Computed values

Bi diffusion along the Σ5 (310)[001] symmetric tilt grain boundary in fcc Cu was studied in RPBE (remark: the same calculation in r2SCAN missed its lab check), where its energy of the substitutional Bi above the most stable state of Bi there equals 0.09 eV and its energy of the pair of substitutional Bi and a vacancy on Cu sites above the most stable state of Bi there equals 0.00 eV.